Measurements on MnO (manganosite, cubic, Fm-3m) find a density of 5.37 g/cm³. Within r²SCAN+U, MnO (space group Pmn21) is found to have a calculated density of 4.28 g/cc and an energy relative to competing phases of 54 meV per atom.
Within r²SCAN+rVV10, Li3PS4 (space group No. 31) is found to have a calculated density of 1.93 g/cc, an energy relative to competing phases of -16 meV per atom and an atomisation energy per atom of 3.67 eV/atom.
CuB6S3 (space group No. 2) (no spin) was studied in PBE, where its calculated density equals 3.24 g/cc and its atomisation energy per atom equals 5.22 eV/atom.
Within r2SCAN, Li2SrSn (space group Fm-3m) is found to have a calculated density of 3.97 g/cc, an energy relative to competing phases of -30 meV per atom, an atomisation energy per atom of 2.60 eV/atom and a DOS at EF of 0.04 per eV per atom.